According to PBEsol, orthorhombic Nb$_{5}$V$_{2}$C$_{3}$N$_{4}$ in No. 44 ((001) in-plane biaxial strain of +2.4%) has a lattice constant a of 3.144 Å, a lattice constant b of 4.431 Å, a lattice constant c of 21.07 Å, a density of 7.448 g/cm³, a mean distance to the nearest neighbour of 2.145 Å and a shortest distance from C to its first shell of neighbours of 2.134 Å.

At the r2SCAN level, rhombohedral MgAl$_{2}$SnO$_{6}$ in No. 155 (at p = 4 GPa) shows a lattice constant a of 5.062 Å, a lattice constant c of 12.62 Å, a density of 5.213 g/cm³, a mean distance to the nearest neighbour of 1.896 Å, a shortest distance from Al to its first shell of neighbours of 1.851 Å and a longest distance from Al to its first shell of neighbours of 1.924 Å.